Computed values

Within r²SCAN+rVV10 with HSE06 band edges, F_{Se} in Bi₂Ca₂Se₅ [P3̄m1] (2d position, fractional coordinates 1/3, 2/3, 0.8, growth conditions that best promote this defect) (remark: further charges may be stable) is found to have a formation energy (charge +1, Fermi level at VBM) of 0.45 eV and a formation energy (charge -1, Fermi level at VBM) of 2.31 eV.
Within r²SCAN with HSE06 band edges, Fᵢ in TbSF [P4/nmm] (at the chemical potential limit most favorable to the defect) is found to have a formation energy (charge +1, Fermi level at VBM) of 1.53 eV and a formation energy (charge -1, Fermi level at VBM) of 4.45 eV.